First-principles data

| compound | space group | method | result |
|---|---|---|---|
| TaWSi4 | Cmmm | r2SCAN+SOC | average DOS within approximately ±0.4 eV of the Fermi level 0.235 states/eV per atom |
| Cd2 S1 Te1 | P-4m2 | PBEsol0 | calculated bandgap energy 1.70 eV |